First-principles data

electron-impact ion-pair formation from gas-phase Se(NCO)₂ yielding Se(NCO)⁺ and NCO⁻ by CCSD(T)//ωB97X-D3(BJ) (remark: not checked against measurements) => minimum energy thermochemically required for the reaction at 0 K 8.01 eV